When Mo(cyclo-CCHCHCHCH)(CO)₂(NO)* → Mo(CO)₂(NO)* + cyclo-CCHCHCHCH* on Mo(321) is calculated with optB88-vdW//rev-vdW-DF2 (remark: this method puts whole depositions too far uphill), the Δ_rE for separately adsorbed species is -0.53 eV.
We ran optB88-vdW//r²SCAN+rVV10 on the reaction C2F3O2* → CF3* + CO2 at a full inhibitor layer of CF3COOH (bound by CF3COOH → C2O2F3* + ½ H2; 6.3 per nm²) on clean Ru(0001) (1.57 nm² surface unit cell) (remark: r2SCAN+rVV10 missed its lab check on layers' densities and losses; other bonds change too; the gaseous product is hardly bound there) and found that its reaction energy excluding product desorption is 1.64 eV.